Calculated properties

compound	symmetry	system	method	remark	result
Rb₃AgF₄	#71	-	r2SCAN	-	mean electronic relative permittivity 2.297; long-wavelength refractive index (mean over directions) 1.516
CaTlSbBr₅Cl	#1	-	r2SCAN	-	mean electronic relative permittivity 3.803; long-wavelength refractive index (mean over directions) 1.950
BaSr₃Zn₄O₈	#6	-	PBEsol	-	mean electronic relative permittivity 4.384; long-wavelength refractive index (mean over directions) 2.094
K₂AlGaS₄	#5	-	r2SCAN	-	mean electronic relative permittivity 3.435; long-wavelength refractive index (mean over directions) 1.853
KTlSeS	#46	-	r2SCAN	-	mean electronic relative permittivity 5.990; long-wavelength refractive index (mean over directions) 2.447
K2SeS	P63mc	+3% biaxial strain in the (0001) plane	PBEsol	doubtful	mean electronic relative permittivity 3.853; long-wavelength refractive index (mean over directions) 1.963
MgAlGaSnAs₄	#82	-	PBEsol	doubtful	mean electronic relative permittivity 12.05; long-wavelength refractive index (mean over directions) 3.471
NaPS₂	#15	at the lattice parameters of NaAsS₂	PBEsol	doubtful	mean electronic relative permittivity 7.438; long-wavelength refractive index (mean over directions) 2.727
Na3BiSb2Te6	C2/m	-	PBEsol	doubtful: it relaxed to a cell whose proportions differ from the given one's by over 8%	mean electronic relative permittivity 15.41; long-wavelength refractive index (mean over directions) 3.926
La₅Lu₃O₁₂	#6	-	r2SCAN	-	mean electronic relative permittivity 4.652; long-wavelength refractive index (mean over directions) 2.157
tetragonal LaSeF	-	-	LDA	doubtful	mean electronic relative permittivity 6.725; long-wavelength refractive index (mean over directions) 2.593
Na4Cl3Br	Pm-3m	-	PBEsol	-	mean electronic relative permittivity 2.655; long-wavelength refractive index (mean over directions) 1.629; birefringence (extraordinary less ordinary index) 0.000
In₃GaAlAs₅	#8	-	r2SCAN	doubtful	mean electronic relative permittivity 11.44; long-wavelength refractive index (mean over directions) 3.382
Ir₃RhP₄S₄	#146	-	PBEsol	-	mean electronic relative permittivity 15.08; long-wavelength refractive index (mean over directions) 3.883
FrCs₂ScF₆	#87	-	r2SCAN	-	mean electronic relative permittivity 2.275; long-wavelength refractive index (mean over directions) 1.508; birefringence (extraordinary less ordinary index) 0.013
Pb₂GeO₄	#1	-	r2SCAN	-	mean electronic relative permittivity 5.604; long-wavelength refractive index (mean over directions) 2.367
Ac₄AsPH₄Br₂	#12	-	r2SCAN+D3(BJ)-ATM	-	mean electronic relative permittivity 6.628; long-wavelength refractive index (mean over directions) 2.575
SnGeC₂	#65	-	PBEsol	-	mean electronic relative permittivity 8.708; long-wavelength refractive index (mean over directions) 2.951
Cu2CdSiTeS3	Cm	-	PBEsol	doubtful	mean electronic relative permittivity 9.255; long-wavelength refractive index (mean over directions) 3.042
Rb₅NaH₆	#189	-	PBEsol	-	mean electronic relative permittivity 3.077; long-wavelength refractive index (mean over directions) 1.754; birefringence (extraordinary less ordinary index) 0.032
Rb₂CaCl₂Br₂	#139	-	PBEsol	-	mean electronic relative permittivity 2.724; long-wavelength refractive index (mean over directions) 1.650; birefringence (extraordinary less ordinary index) 0.018
Ca₃MgAs₂N₆	#1	-	r2SCAN+D4	-	mean electronic relative permittivity 4.610; long-wavelength refractive index (mean over directions) 2.147
Ag2AuTlTiS4	P-42m	-	PBEsol	-	mean electronic relative permittivity 7.327; long-wavelength refractive index (mean over directions) 2.707
GaAl₂BP₄	#160	(0001) in-plane biaxial strain of +1.2%	PBEsol	doubtful	mean electronic relative permittivity 9.782; long-wavelength refractive index (mean over directions) 3.128